Crystal & Symmetry & Case & Functional & Result \\
\hline
CrO2 & Pnma & (001) surface, ending in 2 O over Cr & DFT (r2SCAN) & vertical relaxation of surface oxygen (negative towards the centre of the slab) -0.06 angstrom \\
Sc$_{3}$FeSi$_{3}$(001) & C2/m & ScSi termination above Sc & DFT (r2SCAN) & vertical relaxation of surface scandium (negative towards the centre of the slab) -0.02 angstrom; vertical relaxation of surface silicon (negative towards the centre of the slab) 0.06 angstrom \\
TbZnSn(10$\bar{1}$0) & P6$_{3}$/mmc & half a layer of Tb termination above ZnSn & DFT (r2SCAN) & vertical relaxation of surface terbium (negative towards the centre of the slab) -0.36 angstrom \\
ZrSi2-type HfSi$_{2}$(001) & - & HfSi$_{2}$ termination above HfSi$_{2}$ & DFT (r2SCAN) & vertical relaxation of surface hafnium (negative towards the centre of the slab) -0.10 angstrom \\
Magnéli phase Ti$_{6}$O$_{11}$(010) & - & O termination above TiO & r²SCAN+U & vertical relaxation of surface oxygen (negative towards the centre of the slab) 0.09 angstrom \\
AgRh(SO$_{4}$)$_{2}$(101) & C2/m & O termination above 3 O & DFT (r2SCAN) & vertical relaxation of surface oxygen (negative towards the centre of the slab) 0.12 angstrom \\
Cu$_{7}$Ag(100) & P4/mmm & half a layer of Cu termination above Cu$_{3}$Ag & DFT (r2SCAN) & vertical relaxation of surface copper (negative towards the centre of the slab) -0.23 angstrom \\
Gd$_{2}$CBr(10$\bar{1}$0) & P6$_{3}$/mmc & Br (out of Gd$_{2}$Br) termination above 2 Gd (out of Gd$_{2}$Br) and 2 C & DFT (r2SCAN) & vertical relaxation of surface bromine (negative towards the centre of the slab) 0.15 angstrom \\